DFT results

1. TaWCN in Pmm2: r²SCAN bulk modulus K 379 GPa
2. monoclinic Nb3Mo2ReAl2 in C2: r²SCAN E_form -0.31 eV per atom
3. orthorhombic LiGe in Cmcm: r²SCAN mass per unit volume 3.62 g/cm3, crystal binding energy relative to isolated atoms 2.99 eV per atom, density of states at the Fermi energy 0.217 per eV per atom; vs experiment: LiGe (I41/a): density = 3.75 g/cm³
4. Mn2Si3 in P-4c2, (001) surface: r²SCAN surface energy per unit area 1.28 J m-2
5. rhombohedral AlMo(BO3)2 in R-3, temperature: 300, mass of: Al, mass: 96.0: Boltzmann equation in r²SCAN+U, with Al's mass set to 96 (remark: without scattering by spins) κ_ph along b (300 K, Peierls–Boltzmann equation, r²SCAN+U, mass substitution on one element) 29.48 W m-1 K-1, r²SCAN+U Boltzmann transport lattice thermal conductivity κ_lat along c at 300 K with one element assigned a different mass 23.71 W m-1 K-1
6. cubic ThCoSb (100) surface in F-43m, without spin polarization: r²SCAN (remark: may be polar) surface energy per unit area 1.24 J m-2
7. monoclinic Bi4Sc2In6Ga4O21 (110) surface in Cm: r²SCAN surface energy per unit area 1.02 J m-2
8. hexagonal Mo2Ga2C in P6_3/mmc: linear response in r²SCAN electron-phonon coupling constant λ 0.30
9. NiIrSi in Pnma: r²SCAN hardening of the highest Raman-active phonon for 1% linear compression 20.8 cm-1
10. rhombohedral Pd2Be3B in R-3m: LDA total magnetic moment per atom 0.00 μB/atom
11. trigonal Sc4MgB4N3 in P-3m1, spin-orbit: if heavy: r²SCAN ρ(300 K) for 8 nm × 8 nm wire (r2SCAN, SOC-corrected where applicable) 45.7 μΩ-cm
12. trigonal BiMg2InTe2 in P3m1: r²SCAN+rVV10 E_form -0.65 eV per atom
13. triclinic MgPd3O7 in P-1: r²SCAN shear modulus 77 GPa, E-modulus 202 GPa
14. monoclinic Li10Au3Zn4GaAl2As10 (051) surface in C2: r²SCAN (remark: may be polar) surface energy per unit area 0.57 J m-2
15. rhombohedral Y4Ni3ZrO14 in R-3m: r²SCAN+U, harmonic r2SCAN+U frequency of the lowest zone-center optical mode (imaginary reported as negative) 53 cm-1, r2SCAN+U maximum zone-center phonon frequency without the nonanalytic correction 744 cm-1, wavenumber of the softest cell-doubling mode from r²SCAN+U (negative when imaginary) 58 cm-1, wavenumber of the largest imaginary mode at the r²SCAN+U level (written as negative, 0 if absent) 0 cm-1, highest lattice vibrational frequency from r2SCAN with a Hubbard U correction 772 cm-1, average phonon frequency (r2SCAN+U) 372 cm-1
16. Cd2In4Sn2AsP7 in Cm, (10-1) surface: r²SCAN+rVV10 surface energy per unit area 0.80 J m-2
17. Be2Si in Fm-3m, (331) surface: r²SCAN surface energy per unit area 0.86 J m-2
18. CaZr2MoIn2 in P4/mmm, spin-orbit: if heavy: linear response in r²SCAN EPC constant λ (r2SCAN, SOC-corrected where applicable) 0.55
19. pyrite-type PtN2: Boltzmann equation in r²SCAN relative coherence contribution to the lattice thermal conductivity at 300 K (BTE, r2SCAN) 0.12 %, ratio of maximum to minimum directional lattice thermal conductivity at 300 K from the Boltzmann transport equation with the r2SCAN functional 1.00, smallest principal value of the lattice thermal conductivity tensor at 300 K from the Boltzmann transport equation with r²SCAN 275.94 W m-1 K-1, r2SCAN average phonon linewidth-to-frequency ratio at 300 K 0.2 %, avg. lattice thermal conductivity (LTC) at 300 K with the r2SCAN meta-GGA 275.94 W m-1 K-1
20. orthorhombic Ca5Ga2Sb6 (110) surface in Pbam: r²SCAN surface energy per unit area 0.56 J m-2
21. tetragonal LiAlTe2 in I-42d: r²SCAN+rVV10 V/N 29.7 Å³ per atom
22. cubic Bi2O3 in I-43m: HSE06 calculated smallest valence-to-conduction band separation at the same k-point 0.99 eV; vs experiment: Bi2O3 (β, tetragonal, P-421c): band gap = 2.58 eV
23. Bi2Ti2O7 in P31: r²SCAN with spin-orbit coupling CB-edge spin splitting Δ_c from r2SCAN 42 meV, r²SCAN linear spin-splitting constant α_CBM 0.30 eV Å, Rashba-like share of the spin pattern at the bottom of the conduction band (r2SCAN meta-GGA) 64 %, single-axis share of the spin texture at the conduction band minimum in r²SCAN 97 %, overall uniaxial spin fraction at the conduction band minimum in r²SCAN 45 %, valley splitting energy at the top of the valence band with the r2SCAN meta-GGA 0.000 meV
24. ZnPt3O4 in P-43n: r²SCAN mass per unit volume 12.65 g/cm3, energy above the convex hull of competing phases 170 meV/atom, crystal binding energy relative to isolated atoms 4.34 eV per atom, density of states at the Fermi energy 0.32 per eV per atom